DFT results

compound & system & method & remark & result \\
\hline
regular Si-N bond near the interface of nitrided SiO2 on 4H-SiC(11-20) & 0.8 Å into the 4H-SiC from interface 1, total charge 0, reaction: Si-N + H2 → Si-H + H-N & HISS + transition-state theory with a kT/h prefactor & one path at one site in one model; not checked against measurements & decadic logarithm of the forward rate constant in 1/s, corrected for zero-point energy, at 125 °C -15.0; decadic logarithm of the forward rate constant in 1/s, corrected for zero-point energy, at 400 °C -3.3; common logarithm of the zero-point-corrected back-reaction rate in s⁻¹ at 125 °C -0.2; common logarithm of the zero-point-corrected back-reaction rate in s⁻¹ at 400 °C 5.4 \\
SiO$_2$ on Si$_{0.75}$Ge$_{0.25}$(001) pseudomorphic to Si & Si dangling bond (backed by two Si and one Ge, a centre of the Pb family) near the interface, 0.9 Å into the Si0.75Ge0.25 from interface 1, total charge 0, reaction: Si• + H2O → Si-OH + H & r2SCAN + transition-state theory with a kT/h prefactor & one path at one site in one model; the released atom ends up bonded, not free; not checked against measurements & decadic logarithm of the forward rate constant in 1/s, corrected for zero-point energy, at 125 °C 2.9; decadic logarithm of the forward rate constant in 1/s, corrected for zero-point energy, at 400 °C 7.2 \\